Simulation summary

ordered Zr0.5Ti0.5Zn (P4/mmm), (110) surface plane, slab: large by RPBE => adsorption energy of Cl by RPBE -2.217 eV
Ti3N (R-3c), (11-23) surface plane, slab: large by RPBE => adsorption energy of Cl by RPBE -2.88 eV, adsorption energy of OH by RPBE -2.69 eV, adsorption energy of Cl less that of OH by RPBE -0.189 eV
Co2HoSi2 (I4/mmm), (001) surface plane by RPBE => adsorption energy of Cl by RPBE -2.239 eV
Ca4Ir6O19 (I23), (110) surface by RPBE => adsorption energy of Cl by RPBE -0.47 eV
Ag2Mg4Sr (I4/mmm), (110) surface plane, slab: large by RPBE => adsorption energy of Cl by RPBE -2.32 eV, adsorption energy of OH by RPBE -1.68 eV, adsorption energy of Cl less that of OH by RPBE -0.641 eV
Ga3MgCa (I-4m2), (112) surface plane by RPBE => adsorption energy of Cl by RPBE -1.687 eV
Mg23Ba6 (Fm-3m), (111) surface plane, slab: large by RPBE => adsorption energy of Cl by RPBE -2.85 eV, adsorption energy of OH by RPBE -1.88 eV, adsorption energy of Cl less that of OH by RPBE -0.97 eV